Computed values

When Al3 As5 Ga2 In1 P1 (space group Cm) is calculated with r2SCAN (remark: doubtful: it includes the strain energy of another functional's geometry), the enthalpy of mixing ΔH_mix from the Cm end members InGa2Al3P6 and InGa2Al3As6 is 1.907 meV/atom.